Q: What does one-shot HSE06 on r2SCAN+rVV10 orbitals and geometries give for an unsupported (011) nanosheet comprising 8 cationic layers of orthorhombic Pca21-HfO$_{2}$ (top and bottom surfaces each with 1 adsorbed NH$_{3}$ per 37 Å² cell, polar direction c) (remark: not checked against measurements; includes the effect of the field from its faces' net charge; it may have no barrier to the lower form; only metastable)?
A: The surface excess energy per unit area relative to the parent crystal and gaseous NH$_{3}$ at 0 K, averaged over both sides is 1.193 J/m² and the E − E$_{ref}$ (ref.: bulk monoclinic P21/c with isolated NH$_{3}$ at 0 K) is 417.6 meV per cation.

Q: What does one-shot HSE06 on r2SCAN+rVV10 orbitals and geometries give for a free-standing (011) film of 8 cation layers cut from polar orthorhombic (Pca21) ZrO2 (polar axis c, with 3 HCl taken up on each face per 38 Å² cell) (remark: not checked against measurements; includes the effect of the field from its faces' net charge; it may have no barrier to the lower form; only metastable)?
A: The surface excess energy per unit area relative to the parent crystal and gaseous HCl at 0 K, averaged over both sides is 0.063 J/m² and the E − E$_{ref}$ (ref.: bulk monoclinic P21/c with isolated HCl at 0 K) is 81.1 meV per cation.

Q: What does r2SCAN+rVV10 give for a vacuum-separated Hf$_{0.5}$Zr$_{0.5}$O$_{2}$ (101) slab containing 3 cation planes and constructed from the tetragonal structure (space group P42/nmc) (indexed with a = 3.6 Å, b = 3.6 Å, c = 5.2 Å, Hf and Zr on alternating planes, each surface with 4 × (2 F in place of one O) per 45 Å²) (remark: not checked against measurements; the film left that phase as it relaxed, and what it became depends on the search; the phase may yet survive in DFT)?
A: The slab excess energy over the bulk crystal and isolated HF and H$_{2}$O at 0 K, divided by the combined area of both faces is -1.023 J/m², the E$_{rel}$ w.r.t. bulk monoclinic P21/c, HF(g) and H$_{2}$O(g) at 0 K is -385.0 meV per cation, the reaction energy ΔE$_{r}$ of the pristine film with HF, releasing H$_{2}$O, per O replaced by 2 F (negative if favourable) is -1.771 eV and the abs(E$_{vac}$(top face) − E$_{vac}$(bottom face)) is 0.90 eV.